First-principles data

| Compound | Space group | System | Functional | Density of states within about 0.4 eV of the Fermi level [states/eV per atom] |
|---|---|---|---|---|
| HfZn3Ga3 intermetallic | No. 166 | Ni-on-Zn substitution (Ni_Zn), 16.7% Ni | r2SCAN | 0.429 |